Simulation summary

We ran r²SCAN on an O atom (bonded to 1 In, 2 Ga and 1 Zn; 2.79 Å from the defect) at interstitial H (charge +1; as a hydroxyl; nearest metals Ga at 2.5 Å, Zn at 2.7 Å, Zn at 2.7 Å, In at 2.8 Å and Zn at 2.8 Å) in amorphous InGaZnO4 (cooled at 3 K/ps) (remark: such values missed their lab check; a learned potential made the glass) and found that its quadrupole coupling C_Q of ¹⁷O is -1.75 MHz and its field-gradient asymmetry η is 0.65.